Computed values

## ordered W0.5Mo0.5Te2 (Cm), 2D sheet, 2L
PBE+D3(BJ) results
cleavage energy: 0.61 J/m²